[PET-MAD-S 1.6 (machine-learned potential)] intermetallic NbMo4 (Fmmm): cell volume per atom = 16.2 A^3/atom
[DFT (PBEsol)] intermetallic La4YCu5 (P4/mmm), K-on-La substitution (14-fold site), dopant: K, 12.5%: DOS within ~0.4 eV of E_F = 0.935 states/eV per atom